r²SCAN predicts that the N$_{\mathrm{O}}$–F$_{\mathrm{O}}$ center in rutile SnO$_2$ (charge state 0, C_2v symmetry) has a mean distance from N to 3 Sn neighbours (for the defect's N) of 2.006 Å, a bond length F-Sn (the shortest at the defect) of 2.114 Å and a net spin moment of 0 μB.